Computed values

| Crystal | Symmetry | Case | Method | Remark | Result | experiment |
|---|---|---|---|---|---|---|
| rhombohedral Ga<sub>2</sub>Al<sub>3</sub>PSb<sub>4</sub> | R3m | - | PBEsol | - | mean atomic volume 27.0 Å^3/atom | - |
| MgCd3Zn2O6 | P3m1 | - | LDA | doubtful: it includes the strain energy of another functional's geometry | enthalpy of formation -1.59 eV per atom | - |
| tetragonal CaMg<sub>2</sub>H<sub>6</sub> | P4/mmm | +2.4% biaxial strain parallel to (110), zero out-of-plane strain | r²SCAN | - | lowest zone-centre optic mode frequency (negative when imaginary) 116.1 cm⁻¹; direction-averaged optical dielectric constant 3.511; direction-averaged n(0) 1.874 | - |
| orthorhombic Ba<sub>2</sub>Cu<sub>3</sub>Se<sub>5</sub> | Cmmm | - | HISS | - | mean atomic volume 27.6 Å^3/atom | - |
| hexagonal TiCu<sub>2</sub> | P6/mmm | - | SevenNet-l3i5 (machine-learned potential) | - | stiffness matrix element C44 24.53 GPa; ν<sub>H</sub> 0.382; polycrystalline P-wave velocity 5.029 km s⁻¹; isotropic aggregate V<sub>S</sub> 2.201 km s⁻¹; θ<sub>D</sub> from elastic constants 311.4 K | - |
| tetragonal TaSbO<sub>5</sub> | P4/nmm | - | MACE-MPA-0 (machine-learned potential) | - | stiffness matrix element C44 42.37 GPa; ν<sub>H</sub> 0.343; polycrystalline P-wave velocity 5.280 km s⁻¹; isotropic aggregate V<sub>S</sub> 2.584 km s⁻¹; θ<sub>D</sub> from elastic constants 354.0 K | - |
| hexagonal PrAuSn | P6<sub>3</sub>mc | with the lattice vectors of PrAuGe | PBEsol | - | near-Fermi-level density of states (DOS, window half-width ≈ 0.2 eV) 2.432 states/eV per atom; near-E<sub>F</sub> spin polarization 95.39 %; largest atomic spin magnetic moment 1.921 Bohr magnetons | - |
| tetragonal LiK<sub>2</sub>AgO<sub>2</sub> | I4/mmm | - | PBEsol | - | compression modulus 38 GPa | - |
| cubic BaSrScSbO<sub>6</sub> | F-43m | - | r²SCAN+D3(BJ) | - | effective mass of electrons 0.57 m0 | - |
| monoclinic Sn<sub>3</sub>Te<sub>2</sub>I<sub>2</sub> | C2/m | - | rVV10 | - | enthalpy of formation -0.53 eV per atom | - |
| tetragonal Ca<sub>2</sub>TeF<sub>2</sub> | I4/mmm | - | r²SCAN | - | density ρ 4.165 g/cm³; average nearest-neighbour interatomic distance 2.553 Å; a-axis length 3.963 Å; c 12.48 Å; average nearest-neighbor distance at the 4-coordinate Ca site 2.351 Å | - |
| Tl2HSBr | P21/m | +1% uniaxial strain along [100] | HSE06 | - | calculated E<sub>gap</sub> 2.44 eV | - |
| trigonal strontium nitride hydride | P-3m1 | - | vdW-DF2 | - | lowest zone-centre optic mode frequency (negative when imaginary) 104.9 cm⁻¹ | - |
| rhombohedral KLa<sub>2</sub>FeO<sub>6</sub> | R-3 | - | PBEsol | - | a-axis length 6.017 Å; c 13.33 Å; density ρ 5.587 g/cm³; average nearest-neighbour interatomic distance 2.023 Å | - |
| trigonal ZrSn<sub>2</sub>S<sub>3</sub>Se<sub>3</sub> | P3m1 | +1% equibiaxial strain in (0001) | HSE06+D3(BJ) | - | mean atomic volume 23.4 Å^3/atom | - |
| orthorhombic BaPbSnO<sub>4</sub> | Cmcm | - | optB88-vdW | doubtful: it includes the strain energy of another functional's geometry | enthalpy of formation -2.08 eV per atom | - |
| rhombohedral VCr<sub>3</sub>S<sub>6</sub> | R-3 | - | evGW0@r²SCAN | not the ground state | calculated E<sub>gap</sub> 1.15 eV | - |
| RbLiMgO2 | C2/m | - | vdW-DF-cx | - | calculated E<sub>gap</sub> 3.44 eV | - |
| monoclinic In<sub>2</sub>AlGaS<sub>4</sub> | Cm | - | PBEsol+D3(BJ) | doubtful: it includes the strain energy of another functional's geometry | InAlS<sub>2</sub>–InGaS<sub>2</sub> mixing energy (Ima2 endmembers as reference) 1.766 meV/atom | - |
| aluminum | - | sheared by +1.12% between the [001] and [110] axes | r²SCAN | - | intrinsic resistivity at 300 K 2.2 μΩ-cm | unstrained Al (Fm-3m): resistivity 2.82 μΩ cm (bulk) |
| Sr₄SbPBr₂ | No. 119 | - | r²SCAN | - | effective mass of electrons 0.40 m0 | - |
| fluorite-type stannic oxide | - | - | LDA | doubtful: it includes the strain energy of another functional's geometry | ΔE (vs. Pnma phase) 85.93 meV/atom | - |
| tetragonal RuIn<sub>3</sub> | P4<sub>2</sub>/mnm | -1.2% equibiaxial strain in (110) | HSE06 | - | calculated E<sub>gap</sub> 0.50 eV | - |
| β-KrF2 | P42/mnm | at 2 GPa | rVV10 | - | lowest zone-centre optic mode frequency (negative when imaginary) 38.06 cm⁻¹ | - |